Computed values

Formula	Space group	System	Theory	Remark	Result	observed
Zr2BS	P63/mmc	-	PBEsol	-	formation energy per atom -1.30 eV per atom	-
SnPd<sub>2</sub>As	P2<sub>1</sub>/c	-	r²SCAN+rVV10	-	formation energy per atom -0.43 eV per atom	-
IrKS<sub>2</sub>	R-3m	-	r²SCANh	-	average volume per atom 19.9 Å^3/atom	-
HfCs<sub>2</sub>F<sub>6</sub>(0001) surface	P-3m1	-	r2SCAN	-	adsorption energy of CO calculated with this run's functional -0.127 eV; adsorbate bond length d(CO) 1.126 angstrom	-
Mo<sub>5</sub>Ta<sub>7</sub>	P4/mmm	-	r2SCAN	-	calculated density 14.33 g cm⁻³; energy above the lowest-energy combination of other phases 4 meV per atom; cohesive energy 7.16 eV per atom; DOS at E<sub>F</sub> 0.84 per eV per atom	-
Zn<sub>2</sub>AgBO<sub>4</sub>(010) surface	Pmn2<sub>1</sub>	-	r²SCAN+rVV10	-	E<sub>vac</sub> − E<sub>VBM</sub> 5.64 eV	-
Pt<sub>2</sub>BaS<sub>3</sub>(201) surface	P4<sub>1</sub>2<sub>1</sub>2	-	r2SCAN	may be polar	γ<sub>surf</sub> 0.91 J m⁻²	-
CdMg<sub>16</sub>Sr<sub>7</sub>P<sub>16</sub>	P-3m1	-	PBEsol	-	net magnetization 0.00 Bohr magnetons per atom	-
Mo<sub>2</sub>Nb<sub>2</sub>Ta(001) surface	Cmcm	-	r2SCAN	-	work function 4.64 eV	-
CdAg<sub>2</sub>SiTeS<sub>3</sub>(010) surface	Cm	sites: 1	the study of adsorption in the RPA (on RPBE's orbitals and r²SCAN+rVV10's structures)	-	E<sub>ads</sub>^RPA(CO) -0.17 eV	-
Ti<sub>7</sub>CrF<sub>24</sub>	P-1	-	r²SCAN+U	-	calculated density 3.26 g cm⁻³; energy above the lowest-energy combination of other phases 1 meV per atom	-
Li2Ba4Cd3P6	Cmcm	-	r2SCAN	-	average volume per atom 25.2 Å^3/atom	-
gamma-MnP<sub>4</sub>	-	-	HSE06	-	calculated E<sub>g</sub> 1.72 eV	MnP4 (monoclinic 8-layer (8L), C2/c): band gap 0.28 eV (single crystal, thermal gap, twice the resistivity activation energy, resistivity vs temperature)
In3AlP4	P-43m	Si on P's site	r²SCAN, against HSE06's band edges	-	acceptor charge transition level referenced to the VBM 0.44 eV; depth ΔE of the deepest defect level from the closer of E<sub>c</sub> and E<sub>v</sub> 0.44 eV	-
Mg8HfPd40Sb7	I4/mmm	(001) surface	r2SCAN	-	γ<sub>surf</sub> 1.44 J m⁻²	-
Ca<sub>2</sub>SrF<sub>6</sub>	I4/mmm	-	HSE06	-	calculated E<sub>g</sub> 9.16 eV	-
Ag<sub>4</sub>TeS<sub>5</sub>	I4/m	-	r²SCAN+rVV10	-	average volume per atom 19.1 Å^3/atom	-
WSc<sub>6</sub>O<sub>12</sub>	R-3	-	G0W0 with the Bethe-Salpeter equation (from r²SCAN)	estimated for the indirect exciton, with the direct one at 4.03 eV	calculated optical gap E<sub>opt</sub> from G_0W_0 plus the Bethe-Salpeter equation 3.94 eV	-
HgIn2Se3	C2/m	-	r²SCAN+rVV10	-	average volume per atom 31.2 Å^3/atom	-
SnGa<sub>2</sub>MgN<sub>4</sub>	I-42m	-	HSE06	-	calculated minimum direct band gap 2.40 eV	-
Ga2Te3	Cc	(010) surface	r2SCAN	-	γ<sub>surf</sub> 0.31 J m⁻²	-
anti-Th3P4-type La<sub>4</sub>Sb<sub>3</sub>(332) surface	-	-	PBEsol	-	γ<sub>surf</sub> 0.99 J m⁻²	-
BaGaBO<sub>3</sub>F<sub>2</sub>(0001) surface	P6<sub>3</sub>/m	-	r2SCAN	-	γ<sub>surf</sub> 0.62 J m⁻²	-
Zn<sub>9</sub>Ni<sub>3</sub>Sm	C2/m	-	r2SCAN	4f moments left out	net magnetization 0.00 Bohr magnetons per atom	-
Pd<sub>3</sub>Mn<sub>2</sub>(110) surface	I4/mmm	-	RPBE	-	work function 4.28 eV	-
PdLa<sub>4</sub>Si<sub>3</sub>	Pmm2	-	r2SCAN	-	calculated E<sub>g</sub> 0.00 eV	-
MgHg7Zn24Se32	Cm	-	HSEsol	-	calculated band gap including spin-orbit coupling 1.60 eV; calculated density 6.07 g cm⁻³; energy above the lowest-energy combination of other phases 9 meV per atom	-
MgZn4O5	P3m1	-	r²SCAN+rVV10	-	energy separation to the next conduction band at the CBM 0.72 eV; minimum energy spacing between the highest and second-highest valence bands near the band edge 0.00 eV; m<sub>h</sub>* along the lightest direction 1.45 m_e; abs(E<sub>v</sub>↑ − E<sub>v</sub>↓) 0.00 eV; splitting between the top two valence bands at the VBM 0.00 eV	-
Ga<sub>4</sub>AsP<sub>3</sub>	P-43m	-	r2SCAN	-	high-frequency dielectric constant ε<sub>∞</sub> (r2SCAN) 9.82	-
SnBe<sub>2</sub>GeP<sub>4</sub>(116) surface	I-4	-	r²SCAN+rVV10	-	γ<sub>surf</sub> 1.28 J m⁻²	-
AlMg<sub>2</sub>AgSe<sub>4</sub>	I-42m	-	r2SCAN	-	formation energy per atom -1.11 eV per atom	-
Sn<sub>2</sub>Tl<sub>2</sub>S<sub>3</sub>	C2/c	-	r²SCAN+rVV10	-	formation energy per atom -0.49 eV per atom	-